Formula & Case & Theory & Remark & Result \\
\hline
thermal ALD of WSi$_{2}$ on Si-terminated tetragonal WSi$_{2}$(112) using WCl$_{5}$ and then SiH$_{2}$Cl$_{2}$ & doses: 10 Pa for 2 s then 100 Pa for 10 s, with 5 s purges & a mean-field microkinetic model on r2SCAN+rVV10//rev-vdW-DF2 (worse than guessing on published processes) & this model missed its lab check; some by-products' volatility is assumed; saturation is unsure, as dense layers rebuild the surface; no growth of WSi2, with solid WCl2 favoured; that may be false, as this functional puts deposition too far uphill & net Si growth per cycle (200 °C) 0.00 atoms/nm²; net W growth per cycle (200 °C) 0.00 atoms/nm² \\
thermal ALD of TiSi2 on Si-terminated C54-TiSi2(111) from Ti(CH3)2Cp2, then SiH2I2 & doses: 10 Pa for 2 s then 100 Pa for 10 s, with 5 s purges & a mean-field microkinetic model on r2SCAN+rVV10//rev-vdW-DF2 (worse than guessing on published processes) & this model missed its lab check; the model has no sink for the precursor's carbon, so any that stays limits growth; saturation is unsure, as dense layers rebuild the surface; no growth of TiSi2, with solid SiC favoured; that may be false, as this functional puts deposition too far uphill & net Si growth per cycle (100 °C) 0.00 atoms/nm²; net Ti growth per cycle (100 °C) 0.00 atoms/nm²; net Si growth per cycle (200 °C) 0.00 atoms/nm²; net Ti growth per cycle (200 °C) 0.00 atoms/nm²; net Si growth per cycle (300 °C) 0.00 atoms/nm²; net Ti growth per cycle (300 °C) 0.00 atoms/nm² \\
thermal ALD of TaSi$_{2}$ on Si-terminated TaSi$_{2}$(10$\bar{1}$2) using TaBr$_{5}$, SiH$_{4}$ and H$_{2}$ in sequence & doses: 10 Pa for 2 s then 100 Pa for 10 s then 100 Pa for 10 s, with 5 s purges & a mean-field microkinetic model on RPBE//rev-vdW-DF2 (worse than guessing on published processes) & this model missed its lab check; some by-products' volatility is assumed; saturation is unsure, as dense layers rebuild the surface; no growth of TaSi2; that may be false, as this functional puts deposition too far uphill & net Si growth per cycle (100 °C) 0.00 atoms/nm²; net Ta growth per cycle (100 °C) 0.00 atoms/nm²; net Si growth per cycle (200 °C) 0.00 atoms/nm²; net Ta growth per cycle (200 °C) 0.00 atoms/nm²; net Si growth per cycle (300 °C) 0.086 atoms/nm²; net Ta growth per cycle (300 °C) 0.043 atoms/nm² \\